C6H4N2O in #14 was studied in rVV10 (remark: doubtful), where its CBM effective mass equals 4.55 m_0.

Within r²SCAN+rVV10, Mg2ZnO3 (magnesium zinc oxide) in #11 is found to have a CBM effective mass of 0.33 m_0.

Within r²SCAN+D4, Al7PAs2Sb4 in #160 (at 2 GPa) (remark: doubtful) is found to have a CBM effective mass of 0.20 m_0.

Within revTPSS, K2NiF4-type Ca2GeO4 (-0.75% biaxial strain in the (001) plane) is found to have a CBM effective mass of 0.40 m_0.

C2H7N3O2 in #2 (at 1 GPa) was studied in r²SCAN+rVV10, where its CBM effective mass equals 2.95 m_0.

Within r²SCAN+D4, C4H10N2S4 in #14 (+1.5% shear strain between [010] and [001]) is found to have a CBM effective mass of 1.32 m_0.

ScBr2I in #12 was studied in LDA (remark: doubtful), where its CBM effective mass equals 1.34 m_0.

Bi2Sb2STe5 in #160 (+2% uniaxial strain along [11-20], other dimensions held) was studied in r²SCAN+D3(BJ), where its CBM effective mass equals 0.22 m_0.

Within r2SCAN, MgCu2SiS4 in #31 (+1.5% biaxial strain in the (100) plane) is found to have a CBM effective mass of 0.26 m_0.

Ca4H6BrCl in #12 (-1.5% uniaxial strain along [010]) was studied in r2SCAN (remark: doubtful), where its CBM effective mass equals 0.69 m_0.

C4H5NO4Se in #2 was studied in rVV10 (remark: doubtful), where its CBM effective mass equals 1.86 m_0.

Within PBEsol, ordered Zn0.5Cd0.5Se2 in #14 (+2.25% shear strain between [001] and [010]) (remark: doubtful) is found to have a CBM effective mass of 0.28 m_0.

Within r2SCAN, AgAlSTe in #1 (P1 order with 58% unlike pairs) is found to have a CBM effective mass of 0.21 m_0.

Within OFR2, CTe2 in #166 is found to have a CBM effective mass of 1.01 m_0.

C16H4F10N4 in #2 (at 2 GPa) was studied in rev-vdW-DF2, where its CBM effective mass equals 2.55 m_0.

Within PBEsol, BaCuSeF in #129 is found to have a CBM effective mass of 0.42 m_0.